Formula & Space group & System & Method & Net spin on all the Hg atoms [electrons] & Net spin on all the N atoms [electrons] & Net spin on all the Si atoms [electrons] \\
\hline
β-Si3N4 & P63/m & Hg on Si's site, charge -1, spin 1/2, about Cs symmetry & PBEsol on HSE06 geometries & 0.15 & 0.81 & 0.04 \\